Zn3STe2 in No. 21 / PET-MAD-S 1.6 (machine-learned potential) / volume 25.3 A^3/atom
ZrTi2O in Cmmm, (100) surface, 9.3 Å film / r2SCAN / γ_surf 1.94 J m⁻²
Be2Cd2HgTe5(11-20) slab in No. 160, 8.6 Å thick film / PBE+D3(BJ) (remark: doubtful: it includes the strain energy of another functional's geometry) / γ_surf 0.34 J m⁻²
tetragonal WSi2(001) slab in No. 139, 7.8 Å thick film / PBEsol / workfunction 4.56 eV; vs experiment: WSi2 (I4/mmm): work function = 4.7 eV (approximate mid-value of reported values)
SiGe in No. 160, neutral Ge(Si) (next to 1 Ge and 3 Si), Si-rich limit, 32-atom supercell under +0.5% (0001) biaxial strain ({111} of the parent cubic lattice) / PBEsol / E_f -0.03 eV
ZrSnSe2Te2 in No. 10, two-dimensional structure, 2-layer stack / LDA (remark: doubtful) / DOS within ~0.2 eV of E_F 0.341 states/eV per atom
Zr2O2STe(100) slab in No. 4, 17.4 Å thick film / PBE (remark: doubtful: it includes the strain energy of another functional's geometry) / γ_surf 0.73 J m⁻²
Al2SbBi in No. 6, neutral V(Sb) (site 1 of 3), 24-atom supercell / PBEsol / average displacement of first-nearest-neighbor atoms away from the defect site -0.302 Å / largest host-atom relaxation distance 0.857 Å
Au5CuSn6 in R-3, neutral Sn vacancy, 24-atom cell, from the pure elements / PET-OMAD-S (machine-learned potential) / E_f 1.45 eV
InAlSb2(11-20) slab in No. 156, 4.5 Å thick film / r2SCAN / γ_surf 0.42 J m⁻²
ThCr2Si2-type BaRh2As2, Pb(As), 1 of 10 replaced / r2SCAN (remark: doubtful) / ΔE_sub 1.28 eV
Ca2TiMn2O8 in No. 12 / HSE06 (remark: doubtful: it includes the strain energy of another functional's geometry) / formation energy referenced to the C2/m phases of Ca2Mn3O8 and Ca2Ti3O8 19.96 meV atom⁻¹
RuCuAl4(11-20) slab in No. 166, 8.2 Å thick film / PBE (remark: doubtful: it includes the strain energy of another functional's geometry) / γ_surf 1.36 J m⁻²
PtSeTe(11-20) slab in No. 156, 9.8 Å thick film / PBEsol / γ_surf 0.96 J m⁻²
MgNi4S8 in No. 166, Cu(Ni) (site 2 of 2), 1 of 8 replaced / PBE / lattice constant a 6.782 Å / cell parameter along the c axis 18.05 Å / average nearest-neighbor distance at the 6-coordinate dopant site 2.396 Å / per-atom volume change ΔV/V_0 1.471 %
FeCoPd4 in No. 8 / PBEsol / average bond length from Co to its 12 closest atoms 2.646 Å / average bond length from Pd to its 12 closest atoms 2.694 Å
CoNiGeSi in No. 31, neutral Si(Ni), 32-atom supercell / PBEsol / average displacement of first-nearest-neighbor atoms away from the defect site 0.027 Å / largest host-atom relaxation distance 0.250 Å
GaAlN2 in P-4m2, (100) surface, 14.1 Å film / PBEsol / γ_surf 2.17 J m⁻²
Co2B in I4/mcm, (101) surface, 4.8 Å film / PBEsol / γ_surf 3.13 J m⁻²
tetragonal LaC2 in I4/mmm, (110) surface, 11.2 Å film / PBE / mean nearest-neighbour distance 1.745 Å / separation of the film's two opposite outermost atomic planes 8.471 Å / shortest nearest-neighbor distance 1.290 Å
SiAs, two-dimensional structure / PBEsol / electron affinity 3.88 eV
CuTe, two-dimensional structure / rSCAN / workfunction 4.75 eV
monoclinic HfO2 in P21/c, (001) surface, 7.8 Å film / HSE06@PBE / ionisation energy 8.46 eV
Sr2Pb2Bi3Cl3 in No. 8 / LDA (remark: doubtful: it includes the strain energy of another functional's geometry) / E_form -1.12 eV atom⁻¹
Na2SnWO6 in No. 148 / PBEsol / lattice constant a 5.489 Å / cell parameter along the c axis 13.54 Å
CoNi2Si6(10-10) slab in No. 164, 9.8 Å thick film / PBEsol / γ_surf 1.81 J m⁻²
NbRu2Al in P4/mmm, (110) surface, 6.6 Å film / PBEsol (remark: doubtful: it includes the strain energy of another functional's geometry) / γ_surf 2.70 J m⁻²
Ge2SnSiO8 in No. 2 / MACE-MPA-0 (machine-learned potential) / modulus of rigidity (Hill average) 128.8 GPa / modulus of elasticity (Hill average) 321.5 GPa / ω_max(Γ) of the simulation cell 800.7 1/cm / formation energy referenced to the P21/c phases of GeSiO4 and GeSnO4 38.41 meV atom⁻¹
dhcp Cu(0001) slab, 10.3 Å thick film / RPBE / DOS within ~0.2 eV of E_F 0.329 states/eV per atom
Ta2CuAl(110) slab in No. 47, 6.9 Å thick film / PBEsol / γ_surf 2.29 J m⁻²
WMoTe4 in No. 31, two-dimensional structure, 2-layer stack / rev-vdW-DF2 / workfunction 4.70 eV
Na6ZnSe2S2 in No. 36 / r2SCAN / E_form -1.24 eV atom⁻¹